First-principles data

r²SCAN+rVV10//rev-vdW-DF2 predicts that the reaction CpH* → (Cp)* + H* on Mo/N-terminated β-Mo2N(001) (remark: not checked against measurements) has a reaction energy with each species adsorbed separately of 0.18 eV.
r²SCAN+rVV10//rev-vdW-DF2 gives the reaction SiHN(C(CH3)(NCH(CH3)2))(CH(CH3)2)* → SiN(C(CH3)(NCH(CH3)2))(CH(CH3)2)* + H* on Cu(111) (remark: not checked against measurements) a reaction energy with each species adsorbed separately of -0.23 eV.